Q: What does DFT-HSE06 give for a zinc atom occupying a carbon lattice site (Zn_C) in Si₂CN₄ (silicon carbodiimide nitride) (space group Aea2, orthorhombic) (atoms exchanged with reservoirs of the pure elements) (remark: not checked against measurements)?
A: The formation energy with Fermi level at valence band top (charge +2) is 3.14 eV, the formation energy with Fermi level at valence band top (charge +1) is 3.59 eV, the formation energy with Fermi level at valence band top (charge -1) is 6.96 eV and the formation energy with Fermi level at valence band top (charge -2) is 9.93 eV.

Q: What does r²SCAN+rVV10 give for the reaction Si-O-H* + LaCp3 → Si-O-La(C5H5)2* + CpH (next cycle's ligand exchange; following O-H* + SiCl4 → O-SiCl3* + HCl and then O-SiCl3* + H2O → O-SiCl2(OH)* + HCl and then O-SiCl2(OH)* + H2O → O-SiCl(OH)2* + HCl and then O-SiCl(OH)2* + H2O → O-Si(OH)3* + HCl; the grafted Si is bonded to one O of the surface) on α-cristobalite SiO2(101) with 4.9 single silanols per nm² (1.63 nm² cell) (remark: this method missed its lab check on barriers; the path ends above the lowest product, and the step's own rise may be far lower)?
A: The overall barrier (largest rise from any state to a later one, desorption included) is 1.09 eV.

Q: What does DFT-r2SCAN give for the gallium-vacancy pair (Ga_In–V_In) in cubic indium sesquioxide (In sites with 6 O ligands, mean bond length 2.19 Å, and 6 O ligands, mean bond length 2.19 Å, net spin moment 1 μB when the charge is 0 and 0 μB when it is -1) (remark: this method missed its lab check)?
A: The transition level above valence band (0/-1) is 1.40 eV and the transition level below conduction band (0/-1) is 0.27 eV.

Task: estimate the r²SCAN+rVV10//rev-vdW-DF2 result for the dissociation of adsorbed Ir(CH₂CHCH₂) into adsorbed Ir(CH₂CCH₂) and H on N-precovered Ir(111) (5.8 N atoms per nm²) (supercell area of 1.03 nm²) (remark: the same calculation in rev-vdW-DF2 missed its lab check on clean surfaces' barriers; the barrier may be too low, as DFT didn't follow the whole path; DFT didn't follow the whole path).
Answer: activation barrier from the adsorbed reactant 1.69 eV and reverse activation barrier from the separately adsorbed products 0.51 eV

Task: estimate the DFT-r2SCAN result for a Zn atom (bonded to 4 O; 3.38 Å from the defect) at interstitial H (charge -1; as a hydroxyl; nearest metals Zn at 2.2 Å, Zn at 2.4 Å, Zn at 2.5 Å, Zn at 2.6 Å and Zn at 2.7 Å) in amorphous Ga-Zn oxide (Ga:Zn = 1:2) (remark: not checked against measurements; a learned potential made the glass; metals trap two of the electrons, and in HSE06 such forms are almost never as stable as charge +1; includes a lasting rearrangement of the glass; without the cell's charged background, about 0.2 eV higher per unit of positive charge; with the core hole its sign may differ).
Answer: initial-state Zn 1s binding-energy shift (relative to its element's mean in the defect-free film) -0.53 eV and initial-state Zn 1s binding-energy shift (relative to the same atom without the defect) -0.31 eV

Task: estimate the DFT-HSE06 result for antisite boron on the nitrogen sublattice (B_N) in BN (boron nitride) (space group F4̄3m, cubic) (charge +1, spin 1/2, about Cs symmetry, nucleus: B with 3 N at 1.52 to 1.58 Å and 1 B at 1.61 Å, 1.61 Å from the atom with the most spin, mean of 2 alike) (remark: the ground state is unsure; in a test radical the isotropic part was over 25% off the all-electron value).
Answer: principal ¹¹B hyperfine value (smallest in size) 2.86 MHz, principal ¹¹B hyperfine value (middle in size) 3.95 MHz, principal ¹¹B hyperfine value (largest in size) 21.9 MHz and core-polarization part of the isotropic ¹¹B hyperfine coupling -4.74 MHz

Task: estimate the HSEsol result for the fluorine-indium pair (F_O–In_Sn) in rutile stannic oxide (space group P4₂/mnm, tetragonal) (energetically preferred configuration in each charge state) (remark: the supercell may bias an open shell's anisotropy; not checked against measurements).
Answer: slope of the formation energy with tensile biaxial strain in the (001) plane (charge +1, Fermi level at the valence band top) -69 meV/% and slope of the formation energy with tensile strain under uniaxial stress along [100] (charge +1, Fermi level at the valence band top) -14 meV/%

Task: estimate the DFT-HSE06 result for an O atom (bonded to 3 Si at 1.80 to 1.90 Å; 2.6 Å from the defect's centre; 0.4 Å into the 4H-SiC from the interface at the C face (000-1) of 4H-SiC) at a Si vacancy (charge +1; spin moment 1 μB; 1.4 Å into the 4H-SiC from the interface at the C face (000-1) of 4H-SiC) in a stack of SiO₂ on the (0001) and (000-1) surfaces of 4H-SiC (remark: one small model of the interface; atoms move off their sites).
Answer: intrinsic-atomic-orbital (IAO) charge of O (ground state) -0.80 e

Q: What does LAK on r²SCAN geometries give for a Zn atom (bonded to 4 O; 2.62 Å from the defect) at interstitial H (charge +1; as a hydroxyl; nearest metals In at 2.6 Å, Zn at 2.6 Å, In at 2.7 Å, In at 2.7 Å and In at 3.0 Å) in amorphous In-Zn oxide (In:Zn = 2:1) (remark: such values missed their lab check; a learned potential made the glass; includes a lasting rearrangement of the glass)?
A: The quadrupole coupling C_Q of ⁶⁷Zn is 41.2 MHz.

Q: What does DFT-HSE06 give for the aluminum-boron pair (Al_Si–B_Si) in sinoite (disilicon dinitride oxide) (energetically preferred configuration in each charge state) (remark: its two charges lie on unlike sites or axes; not checked against measurements)?
A: The transition level above valence band (0/-1) is 0.94 eV, the pressure coefficient of the transition level's height above the valence band (0/-1) is 10 meV/GPa and the pressure coefficient of the transition level's depth below the conduction band (0/-1) is 48 meV/GPa.

Task: estimate the ωB97M-V//ωB97X-D3(BJ) result for the gas-phase ligand exchange Cu(P(CH3)3)Cp + Al(CH3)3 → Cu(P(CH3)3)(CH3) + Al(CH3)2Cp (remark: not checked against measurements).
Answer: transition-state enthalpy at 298 K (relative to the separated reactants, singlet path, step 1 of 2) -33.7 kJ/mol

Q: What does PBEsol ΔSCF on r²SCAN geometries give for a vanadium atom occupying a titanium lattice site in rutile titania (space group P4₂/mnm, tetragonal) (charge +1, atom: Ti with 6 O at 1.88 to 2.13 Å, 3.5 Å from the defect) (remark: such values missed their lab check, which had only other elements)?
A: The core-level Ti 2p binding-energy shift (relative to the perfect crystal) is -0.07 eV.

Q: What does RPBE ΔSCF on r²SCAN+rVV10 geometries give for a C atom (in C8H23N2Si; bonded to 2 H, N and C; C-N 1.50 Å, C-C 1.51 Å; one of 2 alike) of reacted SiH2(NEt2)2 (turned into C8H23N2Si (with H from the slab, on Ru)) on H_fcc/Ru(0001) at θ_H = 1 (coverage 0.63 × 10¹⁴ cm⁻²) (remark: its lab check passed, but had no case like this; other products may be lower)?
A: The core-level C 1s binding energy (from the Fermi level, calibrated to one measured line) is 286.60 eV.

Q: What does LAK on r²SCAN geometries give for a Ga atom (neighbours O at 1.81, 1.85 and 1.92 Å; nearest metal Zn at 3.00 Å; 2.37 Å from the defect) with the most spin in its sphere at an O vacancy holding one H (charge 0; as H on metal; the missing O was bonded to 1 In and 2 Ga; nearest metals Ga at 1.7 Å, In at 2.2 Å, Ga at 2.4 Å, Ga at 3.4 Å and Ga at 3.8 Å) in amorphous 2:3:1 indium-gallium-zinc oxide (remark: a learned potential made the glass; this form is never the stable one in HSE06)?
A: The net s spin on the atom (in its PAW sphere) is 0.090 electrons, the net p spin on the atom (in its PAW sphere) is 0.097 electrons and the net d spin on the atom (in its PAW sphere) is 0.010 electrons.

Q: What does HSE06 (partly with r²SCAN force constants) + T-matrix and Boltzmann transport give for a nitrogen interstitial defect (Nᵢ) in 3C-silicon carbide (space group F4̄3m, cubic) (q = +1, S = 2/2, without phonon–carrier scattering, n_def = 1×10²⁰ cm⁻³) (remark: the same calculation in r2SCAN missed its lab check on dopants that give free carriers; the defect's scattering is probably a little low; leaves out scattering by the defect's spin or reorientation; from a small supercell, whose images affect the defect strongly)?
A: The mean phonon-defect scattering rate (2 THz) is 0.27 ns⁻¹, the mean phonon-defect scattering rate (3 THz) is 1.8 ns⁻¹, the mean phonon-defect scattering rate (4 THz) is 8.8 ns⁻¹, the mean phonon-defect scattering rate (6 THz) is 130 ns⁻¹, the mean phonon-defect scattering rate (8 THz) is 120 ns⁻¹ and the mean phonon-defect scattering rate (12 THz) is 65 ns⁻¹.

Q: What does DFT-HSE06 give for the tin-vacancy pair (Sn_Ge–V_Si) in zinc blende Si₀.₅Ge₀.₅ (an ordered alloy, charge -1, spin 1/2, about Cs symmetry, nucleus: Si with 4 Ge at 2.40 to 2.46 Å, 4.54 Å from the atom with the most spin) (remark: sensitive to the k-mesh; the isotropic part lacks core polarization)?
A: The principal ²⁹Si hyperfine value (smallest in size) is 4.70 MHz, the principal ²⁹Si hyperfine value (middle in size) is 4.75 MHz and the principal ²⁹Si hyperfine value (largest in size) is 7.81 MHz.

Task: estimate the DD-RSH-CAM result for Mo on Ga's site in Ga3AlP4 (space group P-43m) (an ordered alloy).
Answer: zero phonon line (electron capture at charge +1) 1.20 eV, relaxation energy (electron capture at charge +1) 0.09 eV, emission peak if radiative (electron capture at charge +1) 1.11 eV and emission width at 300 K (electron capture at charge +1) 0.16 eV

Q: What does DFT-r2SCAN give for the indium-platinum pair (In_Si–Pt_Si) in diamond cubic silicon (space group Fd3̄m, cubic) (energetically preferred configuration in each charge state)?
A: The lowest principal value of the elastic dipole (positive if it expands the crystal) (charge +1, Fermi level at the valence band top) is 4.6 eV, the middle principal value of the elastic dipole (positive if it expands the crystal) (charge +1, Fermi level at the valence band top) is 7.0 eV and the highest principal value of the elastic dipole (positive if it expands the crystal) (charge +1, Fermi level at the valence band top) is 7.0 eV.

Q: What does DFT-PBEsol give for the band of the antisymmetric Ru-Al stretch of Al bonded to eight Al and Ru (mixed with the motion of the slab's own bonds; one mode per cell) at the reacting site after the step RuCp2 → Ru(C5H5)* + C5H5* on clean Al(111) (1.1 nm² surface cell) (remark: such values missed their lab check in r2SCAN+rVV10; the product may have lower forms; less sure, as it couples to atoms that were held)?
A: The harmonic wavenumber is 388 cm-1.

Task: estimate the r²SCAN+rVV10 result for the reaction Si-O + CH3OH → Si-OCH3 + H-O of one molecule with one Si-O bond in borophosphosilicate glass with a 3:2:14 molar ratio of boron to phosphorus to silicon (model composition Si₂₈B₆P₄O₇₅) (pristine network before the molecule arrives, at one representative 1.62 Å bond from the attacked Si in its SiO4 unit to the leaving O, which bridges 2 Si at 143°) (remark: the glass is a bond-switching model).
Answer: Bader charge of the attacked Si 3.27 e and Bader charge of the leaving O -1.63 e

Task: estimate the DFT-PBEsol result for perovskite-phase KTaO₃ with Na occupying 1 of the K sites in 8 formula units (stress-free, space group Pm-3m, pseudocubic axes a ≤ b ≤ c) (remark: the same calculation in PBEsol on the r2SCAN+rVV10 structure missed its lab check).
Answer: optical permittivity along a 5.43, optical permittivity along b 5.43 and optical permittivity along c 5.43

Task: estimate the r²SCAN + Kubo-Greenwood on PBEsol geometries result for Ni₄₅Al₃₀C₂₅ in the amorphous state (liquid-quenched, without atomic vibrations) (remark: this method missed its lab check on glasses; some light atoms bonded to each other; not fully relaxed; a learned potential made the glass).
Answer: residual resistivity 202 μΩ cm

Task: estimate the optB88-vdW//rev-vdW-DF2 result for the reaction Al(CH3CH(CH2)CH3)3I* + Cu* → Al(CH3CH(CH2)CH3)2I* + Cu(CH3CH(CH2)CH3)* on Al/Cu-terminated η2-CuAl(001) (axes b < c < a) (remark: this method puts whole depositions too far uphill).
Answer: reaction energy (each species adsorbed separately) -0.74 eV

Q: What does RPBE ΔSCF on r²SCAN+rVV10 geometries give for a surface Ru atom (bonded to 6 Al and 4 Ru, and to C and Co of the adsorbate; level with the adsorbate-free surface's top heavy atom) beside intact adsorbed dicobalt hexacarbonyl tert-butylacetylene on clean RuAl(110) slab (coverage 1.00 × 10¹⁴ cm⁻²) (remark: its lab check passed, but had no case like this; partly dissociated, with a bond stretched by over 18%; at best metastable, as a reacted form is lower)?
A: The core-level Ru 3d5/2 binding-energy shift (relative to the substrate's own line) is 0.29 eV.

Task: estimate the HSE06 on r²SCAN geometries result for a Zn atom (bonded to 4 O at 1.97 to 2.07 Å) in a-Ga-Zn-O (cation ratio Ga:Zn = 5:1) (quenched structure 4, no defects) (remark: such values missed their lab check; a learned potential made the glass).
Answer: quadrupole coupling C_Q of ⁶⁷Zn -11.7 MHz

Task: estimate the DFT-r2SCAN result for an H atom (neighbours Ga at 1.56 Å (which has 3 O); nearest O at 2.69 and 2.71 Å) at an O vacancy holding one H (charge +1; as H on metal; the missing O was bonded to 3 Ga; nearest metals Ga at 1.6 Å, Ga at 2.8 Å, Ga at 2.9 Å, In at 3.1 Å and Ga at 3.5 Å) in amorphous In-Ga oxide (In:Ga = 1:2) (remark: such values missed their lab check, which had only other elements; a learned potential made the glass).
Answer: quadrupole coupling C_Q of ²H 0.078 MHz and field-gradient asymmetry η 0.10

Task: estimate the DFT (LDA) result for anatase-phase TiO₂ in which 1 La and 1 P replace Ti atoms in a cell of 16 formula units (most stable arrangement identified, P1 cell fully relaxed at 0 GPa, ideal anatase axis convention with a ≤ b) (remark: not checked against measurements; includes local shifts around the defects).
Answer: mean polar displacement of Ti along a 0.002 Å, mean polar displacement of Ti along b 0.004 Å and mean polar displacement of Ti along c 0.008 Å

Task: estimate the PBEsol (partly with r²SCAN force constants) + T-matrix result for a phosphorus interstitial defect (Pᵢ) in diamond-cubic germanium (space group Fd3̄m, cubic) (q = -1) (remark: not checked against measurements; rough, as its electronic state depends on the k-points; the host's gap nearly or wholly closes in this functional; rough, as an atom is too loosely held to be harmonic; sensitive to a small gap between the defect's levels).
Answer: lowest resonant phonon-scattering frequency (sharp or broad, from the scattering phase shifts) 1.1 THz

Q: What does LAK on r²SCAN geometries give for a Ga atom (bonded to 5 O; to 4 O without the defect; 2.47 Å from the defect) at interstitial H (charge +1; as a hydroxyl; nearest metals Ga at 2.5 Å, Ga at 2.6 Å, In at 2.8 Å, Ga at 2.8 Å and In at 2.9 Å) in a-In-Ga-O (cation ratio In:Ga = 1:5) (remark: such values missed their lab check; a learned potential made the glass)?
A: The quadrupole coupling C_Q of ⁷¹Ga is -24.3 MHz.

Q: What does PBE0-D3(BJ)//ωB97X-D3(BJ) give for the gas-phase dissociative ionization e⁻ + SeMe(OtBu) → Se(OtBu)⁺ + CH3 + 2 e⁻ (remark: not checked against measurements)?
A: The thermochemical threshold energy at 0 K is 10.63 eV.

Q: What does DFT-r2SCAN give for an In atom (neighbours O at 2.13, 2.16, 2.18, 2.23 and 2.26 Å; H at 1.96 Å; nearest metal Zn at 3.08 Å; 1.96 Å from the defect) at an O vacancy holding two H (charge 0; as two H on metals; the missing O was bonded to 3 In and 1 Zn; nearest metals In at 2.0 Å, In at 2.1 Å, Zn at 2.5 Å, In at 2.6 Å and Zn at 3.2 Å) in amorphous 2:1:3 indium-gallium-zinc oxide (remark: not checked against measurements; a learned potential made the glass; with the core hole its sign may differ)?
A: The initial-state In 1s binding-energy shift (relative to its element's mean in the defect-free film) is 0.23 eV and the initial-state In 1s binding-energy shift (relative to the same atom without the defect) is 0.46 eV.

Q: What does DFT-r2SCAN give for V_O near the orthorhombic HfO₂(100)/amorphous SiO₂ interface (0.7 Å from interface 1, on the orthorhombic HfO₂ side) (remark: one site in one model; the defect moves or rebonds away from this site; the same calculation in HSE06 missed its lab check)?
A: The transition level above valence band of orthorhombic HfO2 (+2/0) is 4.46 eV.